DFT results

- In3Ga3S8 (Imm2), neutral Ga vacancy (6-fold site), 28-atom cell: DFT (r2SCAN) density of states within about 0.4 eV of the Fermi level 0.096 states/eV per atom
- intermetallic AgCu4Zn8 (No. 12), Au substituting for Zn (Au_Zn) (12-fold site), site fraction 1/16: DFT (PBEsol) density of states within about 0.4 eV of the Fermi level 0.237 states/eV per atom
- WAlO4 (Cmmm), Si substituting for O (next to 1 Al and 2 W), 12.5% Si: hybrid DFT (HSE06) (remark: doubtful: the average over energy may be far from the value at the Fermi level itself, and can even change the other way) density of states within about 0.4 eV of the Fermi level 0.062 states/eV per atom
- WMo2C3 (P-62m), neutral B interstitial, 36-atom cell: SCAN+rVV10 density of states within about 0.4 eV of the Fermi level 0.147 states/eV per atom